First-principles data

DFT-HSE06 predicts that MgCO$_3$ [Pnma] has a calculated lowest direct bandgap of 6.77 eV and a calculated band gap in the presence of spin-orbit coupling of 6.74 eV.
DFT-r2SCAN predicts that KAmHP$_3$O$_{10}$ [P$\bar{1}$] has a calculated lowest direct bandgap of 0.77 eV and a calculated band gap in the presence of spin-orbit coupling of 0.44 eV.
DFT-HSE06 predicts that TlAgCeBr$_6$ [P$\bar{3}$1c] has a calculated lowest direct bandgap of 1.46 eV, a calculated band gap in the presence of spin-orbit coupling of 1.28 eV and a calculated direct gap E$_g$,dir with spin-orbit coupling included of 1.28 eV.
DFT-HSE06 predicts that C$_9$H$_{15}$BN$_8$ [P$\bar{1}$] has a calculated lowest direct bandgap of 5.92 eV and a calculated band gap in the presence of spin-orbit coupling of 5.88 eV.
DFT-HSE06 predicts that C16H11ClN2OS2 [P-1] has a calculated lowest direct bandgap of 3.18 eV and a calculated band gap in the presence of spin-orbit coupling of 3.14 eV.
DFT-HSE06 gives Re$_4$Si$_7$ [Cm] a calculated lowest direct bandgap of 0.76 eV, a calculated band gap in the presence of spin-orbit coupling of 0.41 eV and a calculated direct gap E$_g$,dir with spin-orbit coupling included of 0.71 eV. Experimentally, ReSi1.75 (alloy, triclinic, P1) has a smallest direct gap of 0.36 eV (298 K, optical measurements) and a band gap of 0.15 eV (298 K, indirect, optical measurements).
r2SCAN+U gives CuMgP2O7 [P21/c] a calculated lowest direct bandgap of 2.55 eV.
DFT-HSE06 gives Na$_2$ZnS$_2$ [P2$_1$/c] a calculated lowest direct bandgap of 3.47 eV and a calculated band gap in the presence of spin-orbit coupling of 3.46 eV.
r2SCAN+U predicts that Ca$_3$Mn$_2$O$_6$ [I4/mmm] has a calculated lowest direct bandgap of 1.37 eV.
DFT-HSE06 predicts that Na$_3$BiPu$_2$Te$_6$ [C2/m] has a calculated lowest direct bandgap of 1.95 eV.
DFT-HSE06 predicts that K$_2$LaAtO$_6$ [Fm$\bar{3}$m] has a calculated lowest direct bandgap of 2.45 eV, a calculated band gap in the presence of spin-orbit coupling of 2.48 eV and a calculated direct gap E$_g$,dir with spin-orbit coupling included of 2.51 eV.
DFT-r2SCAN predicts that Na$_3$Cd$_2$AuO$_6$ [C2/m] has a calculated lowest direct bandgap of 1.97 eV and a calculated band gap in the presence of spin-orbit coupling of 1.82 eV.
DFT-HSE06 gives Tl$_3$Mg$_2$SnF$_9$ [P$\bar{3}$m1] a calculated lowest direct bandgap of 4.31 eV, a calculated band gap in the presence of spin-orbit coupling of 3.99 eV and a calculated direct gap E$_g$,dir with spin-orbit coupling included of 4.07 eV.
DFT-HSE06 gives C$_{20}$H$_{11}$Br$_2$NO$_2$ [P$\bar{1}$] a calculated lowest direct bandgap of 2.58 eV and a calculated band gap in the presence of spin-orbit coupling of 2.51 eV.
DFT-HSE06 predicts that RbKBeH$_4$ [Cmcm] has a calculated lowest direct bandgap of 5.61 eV and a calculated band gap in the presence of spin-orbit coupling of 5.40 eV.
DFT-HSE06 predicts that As$_2$Se$_2$S [R3m] has a calculated lowest direct bandgap of 1.11 eV and a calculated band gap in the presence of spin-orbit coupling of 0.96 eV. Experimentally, As2Se2S (amorphous) has an optical gap of 1.94 eV.